First-principles data

Within DFT (r2SCAN), Li4SnS4 (space group Pnma) is found to have an rms displacement u_rms of S along [100] at T = 298 K of 0.120 Å, a square root of the b-axis mean-square displacement of S at 298 K of 0.118 Å and a S c-axis RMS displacement at 298 K of 0.119 Å.

tetragonal CuCoAlSe4 (space group P4122) was studied in DFT (r2SCAN), where its Se c-axis RMS displacement at 298 K equals 0.085 Å and its Se RMS displacement ⊥ c at 298 K equals 0.084 Å.

tetragonal ZrS (space group P4/nmm) was studied in DFT (r2SCAN), where its Zr c-axis RMS displacement at 298 K equals 0.091 Å, its Zr RMS displacement ⊥ c at 298 K equals 0.093 Å, its S c-axis RMS displacement at 298 K equals 0.102 Å and its S RMS displacement ⊥ c at 298 K equals 0.084 Å.

tetragonal La4Cu4O4Se3S (space group P4mm) was studied in DFT (r2SCAN), where its Se c-axis RMS displacement at 298 K equals 0.098 Å, its Se RMS displacement ⊥ c at 298 K equals 0.094 Å, its S c-axis RMS displacement at 298 K equals 0.096 Å and its S RMS displacement ⊥ c at 298 K equals 0.102 Å.